Computed values

Within PBE, cubic sodium rhenate(VII) (space group P-43m) is found to have a bulk modulus B of 25 GPa.
tetragonal CsRb2MnO4 (cesium rubidium manganese oxide) (space group I-42m) was studied in r²SCAN+U, where its net magnetization equals 0.00 μB/atom.
Within r²SCANh, trigonal Li6O4 (space group P-3m1) is found to have a formation energy from the elements of -1.76 eV/atom.
PbYCuS3 (space group Cmcm) was studied in HSE06, where its cell volume per atom equals 21.7 Å^3/atom.
Within r2SCAN, triclinic Cs3F4O5V2 (space group P1) is found to have a net magnetization of 0.00 μB/atom.
Within r2SCAN, Nb3B2H3 (space group Pmmn) is found to have a net magnetization of 0.00 μB/atom.
Within DD-RSH-CAM with spin-orbit coupling, triclinic Br6ClGaPb2 (space group P1) is found to have a computed difference between the lowest direct and fundamental band gaps (E_dir − Eg) in DD-RSH-CAM of 0.18 eV.
Within HSE06, tetragonal intermetallic CsKSn2 (space group P42/n) is found to have a computed VBM–CBM gap of 1.15 eV.
hexagonal La2ZrTe6 (lanthanum zirconium telluride) (space group P-62m) was studied in PBE, where its net magnetization equals 0.00 μB/atom.
monoclinic AcCdInO4 (actinium cadmium indium oxide) (space group P21/c) was studied in r2SCAN, where its density equals 8.52 g/cm3, its E_hull (compound itself excluded from the hull) equals 142 meV atom⁻¹ and its atomisation energy per atom equals 4.83 eV/atom.
Within r2SCAN, orthorhombic AuInP2 (gold indium phosphide) (space group C2221) is found to have a cell volume per atom of 28.3 Å^3/atom.
triclinic F11PPb2Sr (space group P1) was studied in LDA, where its cell volume per atom equals 14.2 Å^3/atom.